First-principles data

| crystal | symmetry | case | method | remark | result |
|---|---|---|---|---|---|
| chalcopyrite ZnSnAs2 | I-42d | +1% biaxial strain in the (001) plane | PBEsol | - | energy difference ΔE with respect to the unstrained lattice 1.280 meV atom⁻¹; direction-averaged in-plane stress σ_ip (positive for tension) 0.833 GPa |
| CdS | R3m | +0.75% isotropic strain within the (0001) plane | Stillinger-Weber (force field) | - | energy difference ΔE with respect to the unstrained lattice 1.159 meV atom⁻¹; direction-averaged in-plane stress σ_ip (positive for tension) 1.000 GPa |
| Mg4RhCu | I422 | - | r2SCAN | - | calculated electronic band gap 0.00 eV |
| VMoC2 | R3m | - | SevenNet-0 (machine-learned potential) | - | bulk modulus 307 GPa |
| Sn2Ge2SSe3 | R3m | - | HSE06 | - | calculated electronic band gap 0.42 eV |
| ZnTlAlSe3Te | P1 | -0.5% isotropic strain within the (001) plane | HSE06 | without LO-TO splitting | highest-frequency Γ mode without LO–TO splitting 356 cm⁻¹ |
| Cs4OBrI | I4mm | - | LDA | - | calculated minimum direct energy gap 0.616 eV |
| Ti3NbAl4 | C2 | - | r2SCAN+SOC | doubtful: the average over energy may be far from the value at the Fermi level itself, and can even change the other way | average DOS within approximately ±0.2 eV of the Fermi level 0.726 states/eV per atom |
| TiCrMo | Imma | - | HSEsol | - | average DOS within approximately ±0.4 eV of the Fermi level 0.434 states/eV per atom; max. Γ phonon freq. (computed cell) 399.7 cm⁻¹; excess enthalpy over a mechanical mixture of Fd-3m TiCr2 and Fd-3m TiMo2 30.93 meV atom⁻¹ |
| InGa3SbAs3 | Amm2 | - | PBEsol | - | mean atomic volume 25.4 A^3/atom |
| Mg2Zn2S3Te | P3m1 | - | WC | without LO-TO splitting | highest-frequency Γ mode without LO–TO splitting 392 cm⁻¹ |
| CaNi3Al2 | P6/mmm | - | PBEsol | - | average DOS within approximately ±0.2 eV of the Fermi level 0.346 states/eV per atom; modulus of rigidity (Hill average) 70.87 GPa; Hill Young's modulus E_H 176.6 GPa; c11 191.5 GPa; c12 56.56 GPa; c13 78.49 GPa |
| Ta5Mo | Cmmm | - | r2SCAN | - | mean atomic volume 17.6 A^3/atom |
| K2Be2PAs | P-6m2 | - | N12 | without LO-TO splitting | highest-frequency Γ mode without LO–TO splitting 605 cm⁻¹ |
| BeAg2HfTe3Se | P1 | - | r2SCAN | without LO-TO splitting | highest-frequency Γ mode without LO–TO splitting 429 cm⁻¹ |
| BaAgAuF6 | C2 | - | PBEsol | without LO-TO splitting | highest-frequency Γ mode without LO–TO splitting 589 cm⁻¹ |
| NaVI3 | P6_3/mmc | - | r2SCAN | not the ground state; doubtful | harmonic average of the effective mass of holes over crystal directions 4.070 m₀ |
| Y2Sc6C | Fm-3m | - | PBEsol | - | average DOS within approximately ±0.2 eV of the Fermi level 1.683 states/eV per atom; modulus of rigidity (Hill average) 20.73 GPa; Hill Young's modulus E_H 54.69 GPa; c11 63.41 GPa; c12 43.88 GPa; c44 34.13 GPa |
| HfLi | P4/nmm | - | r2SCAN | - | calculated electronic band gap 0.00 eV |
| K6Au2IBr3 | C2 | - | r2SCAN+D4 | - | formation enthalpy -1.42 eV/atom |
| orthorhombic LaYO3 | - | -2.4% isotropic strain within the (001) plane | GW (G0W0@PBEsol) | - | calculated electronic band gap 7.34 eV |
| TaNbSi2As2 | P4mm | - | PBEsol | - | resistivity ρ at 300 K 41.9 uOhm cm |
| CdMg2ZnSeTe3 | Amm2 | - | r2SCAN | without LO-TO splitting | highest-frequency Γ mode without LO–TO splitting 279 cm⁻¹ |
| Hf4AlAsN2 | P-6m2 | - | LDA | doubtful: it includes the strain energy of another functional's geometry | formation enthalpy -1.52 eV/atom |
| W2MoB2 | P4/mbm | - | MS1 | - | mean atomic volume 11.4 A^3/atom |
| TiAu2Ga | Fm-3m | - | PET-OMAD-S (machine-learned potential) | without LO-TO splitting | highest-frequency Γ mode without LO–TO splitting 166 cm⁻¹ |
| Ti2Pt2SnSi | P-4m2 | - | LDA | - | calculated electronic band gap 0.84 eV |
| CdHgZn2Se4 | Cm | - | TASK | - | harmonic average of the effective mass of holes over crystal directions 0.364 m₀ |
| Sc3Ir2In | P4/mmm | - | HSE06 | without LO-TO splitting | highest-frequency Γ mode without LO–TO splitting 343 cm⁻¹ |
| Al4AsSb3 | Pmm2 | - | r2SCAN | without LO-TO splitting | highest-frequency Γ mode without LO–TO splitting 354 cm⁻¹ |
| Au2AgZn | P4/mmm | under 9 GPa pressure | HISS | without LO-TO splitting | highest-frequency Γ mode without LO–TO splitting 195 cm⁻¹ |
| Y6PO12 | R-3 | - | SevenNet-l3i5 (machine-learned potential) | - | min. optical phonon freq. at Γ (imag. as negative) 100.2 cm⁻¹ |